Simulation summary

According to r2SCAN+rVV10, MnSb2N4H8S4 (C2/c, monoclinic) has a slope of Eg versus pressure of -225 meV/GPa, a theoretical bandgap volume deformation potential αV of 6.40 eV, a theoretical aV (lowest direct gap) of 4.75 eV, a log-log slope of magnetic moment versus volume of 0.03 and a bulk modulus (K) of 28.4 GPa.
According to r2SCAN+U, Sr3Fe2O8 (R-3m, rhombohedral) has a ΔHf of -2.07 eV per atom.
According to DFT-r2SCAN, Sc6Pt5Ag (Immm, orthorhombic) has an unscreened Drude plasma energy of 5.37 eV, an unscreened plasma energy (minimum over polarisation directions) of 4.84 eV, a lowest bulk plasmon energy of 12.16 eV, a plasmonic FOM (−Re ε/Im ε) at 633 nm of 0.99, an αs (opaque sample) of 36 % and a daylight transmission at 10 nm thickness of 56 %.
According to r2SCAN shifted to the HSE06 gap, RbCmW2O8 (C2/c) has a n (λ = 589 nm, E at 57° to c) of 2.07, a refractive index at 589 nm in a direction 16° from the a axis of 2.11 and an index of refraction for b-polarized light (589 nm) of 2.13.
According to DFT-r2SCAN, Ba2Pd4InGe (P-3m1, trigonal) has a mean atoms-in-molecules (AIM) charge on Ba of 1.29 e, a mean atoms-in-molecules (AIM) charge on Pd of -0.67 e, a mean atoms-in-molecules (AIM) charge on In of 0.30 e and a mean atoms-in-molecules (AIM) charge on Ge of -0.17 e.
According to r2SCAN+U, RbTl2UCl6 (R3) has a theoretical Eg^dir of 2.30 eV and a theoretical band gap in the presence of spin-orbit coupling of 1.61 eV.
At the r2SCAN+rVV10 level, Gd2GeCl2 (P-3m1, trigonal) shows a ΔE_hull of 0.0 meV atom⁻¹, an atomisation energy per atom of 4.96 eV per atom and a D_calc of 5.67 g/cm³.
According to DFT-r2SCAN, NaAgTcCl6 (P-31c, trigonal) has a ΔHf of -1.18 eV per atom.